Compound  Space group  Method  Result
BaFePuO6  P-31c  r²SCAN+U  Vzz at the O nucleus 4.52 ×10²¹ V/m²; O quadrupolar asymmetry parameter ηQ 0.69; O NQCC (absolute value) 2.80 MHz; highest O NQR frequency 0.779 MHz
BiGe2Sr2  P4/mbm  r²SCAN+rVV10  Vzz at the Sr nucleus 4.49 ×10²¹ V/m²; Sr quadrupolar asymmetry parameter ηQ 0.64; Sr NQCC (absolute value) 33.1 MHz; highest Sr NQR frequency 5.34 MHz; Vzz at the Ge nucleus -10.1 ×10²¹ V/m²; Ge quadrupolar asymmetry parameter ηQ 0.45
AgBeBr4Tl  P21/m  r²SCAN+rVV10  Vzz at the Tl nucleus -4.64 ×10²¹ V/m²; Tl quadrupolar asymmetry parameter ηQ 0.77; Vzz at the Ag nucleus -5.65 ×10²¹ V/m²; Ag quadrupolar asymmetry parameter ηQ 0.32; Vzz at the Be nucleus -0.06 ×10²¹ V/m²; Be quadrupolar asymmetry parameter ηQ 0.72
Ag2Mn3O8  C2/m  r²SCAN+U  Vzz at the Ag nucleus 4.22 ×10²¹ V/m²; Ag quadrupolar asymmetry parameter ηQ 0.61